| formula | space group | method | average volume per atom [Å^3/atom] |
|---|---|---|---|
| Rb2Na2Cd2TeSe3 | Pm | r2SCAN meta-GGA | 31.9 |